rVV10 predicts that a 2D sheet of orthorhombic Sc₂O₂ClBr (Pmm2) (2 layers) (remark: doubtful) has an ionization energy of 7.5 eV.